DFT results

We ran r²SCAN+rVV10 shifted to the HSE06 gap on Tl2UGeSe4 (#10) and found that its theoretical optical absorption onset relative to E_g is 0.61 eV, its threshold energy for direct absorption of 10 per micrometer is 2.48 eV, its α_dir(589 nm) is 0.99 per μm and its maximum theoretical PV efficiency for a 0.5-micrometer-thick absorber (direct absorption only) is 14.2 %.
We ran r²SCAN on half-Heusler ZrPdSn and found that its modulus of rigidity is 61.8 GPa, its tensile modulus is 160 GPa, its Poisson ratio (ν) is 0.29, its crystal density is 8.18 g/cm³, its modulus of hydrostatic compression is 129 GPa and its Ranganathan–Ostoja-Starzewski anisotropy index is 0.10. Experimentally, ZrPdSn (F-43m) has a density of 8.32 g/cm³ (AgAsMg type, powder, X-ray density).
We ran r²SCAN+rVV10 on La6Bi2TeSe3 (#12) and found that its elastic stiffness constant C44 is 69.5 GPa, its elastic stiffness constant C55 is 27.8 GPa, its elastic stiffness constant C66 is 23.1 GPa, its elastic stiffness constant C15 is 21.1 GPa, its elastic stiffness constant C25 is -12.1 GPa and its elastic stiffness constant C35 is -9.8 GPa.
We ran HSE06 on RbH3As4O12 (#1) and found that its theoretical minimum vertical gap between the valence and conduction bands is 5.19 eV and its theoretical band gap with SOC is 5.16 eV.
We ran r²SCAN on K2SrCeO4 (#10) and found that its effective hole mass 10° away from the [10−1] direction is 1.5 m_0, its b-axis hole mass m_h,b is 13 m_0 and its effective hole mass 8° away from the [101] direction is 15 m_0.
We ran r²SCAN+rVV10 on C15H14FNO2 (C2) and found that its average Bader volume per C atom is 10.1 Å³, its average Bader volume per H atom is 6.1 Å³, its average Bader volume per O atom is 14.7 Å³, its average Bader volume per N atom is 15.2 Å³ and its average Bader volume per F atom is 15.8 Å³.
We ran r²SCAN+U+rVV10 on NbVCl6 (P-31m) and found that its m_e* (DOS) is 7.0 m_0, its N_c at 300 K is 4.6e+20 per cm³, its gap to the next-higher conduction band in the same spin channel is 0.00 eV, its separation between the spin-up and spin-down conduction band minima is 0.30 eV, its effective mass of holes is 1.5 m_0 and its m*_DOS,h is 4.3 m_0.
We ran r²SCAN on Ag2GaSnS4 (#82) and found that its ⟨q_Bader⟩(Ag) is 0.43 e, its ⟨q_Bader⟩(Ga) is 1.31 e, its ⟨q_Bader⟩(Sn) is 1.26 e and its ⟨q_Bader⟩(S) is -0.86 e.